Formula, Symmetry, Functional, Maximum absolute site-projected moment within Fe spheres [μB]
C2FeO6Tl2, C2/m, HSE06 hybrid DFT, 3.49